DFT results

When ordered In0.8Al0.2As [I-4, tetragonal] is calculated with DFT (r2SCAN), the mass per unit volume is 5.253 g cm⁻³, the average distance from each atom to its closest neighbor is 2.550 Å, the unit-cell parameter a is 9.509 Å, the c lattice constant is 6.019 Å and the mean distance between the arsenic site and the 4 closest atoms is 2.607 Å. We ran r2SCAN+D3(BJ) on V2CSe2 [R-3m] and found that its mass per unit volume is 6.049 g cm⁻³, its average distance from each atom to its closest neighbor is 2.241 Å, its unit-cell parameter a is 3.110 Å, its c lattice constant is 26.73 Å and its mean distance between the vanadium site and the 3 closest atoms is 2.081 Å. We ran DFT (r2SCAN) on Ta2VCo2Ru [C2/m, monoclinic] and found that its mass per unit volume is 12.80 g cm⁻³, its average distance from each atom to its closest neighbor is 2.515 Å, its unit-cell parameter a is 8.157 Å, its cell length b is 4.929 Å, its c lattice constant is 4.812 Å and its angle between the a and c axes of the conventional cell is 122.1 degrees. When Al2In3Ga3N8 [P3m1] is calculated with DFT (r2SCAN), the mass per unit volume is 5.901 g cm⁻³, the average distance from each atom to its closest neighbor is 1.967 Å, the unit-cell parameter a is 3.291 Å, the c lattice constant is 21.59 Å and the mean distance between the aluminum site and the 4 closest atoms is 1.952 Å.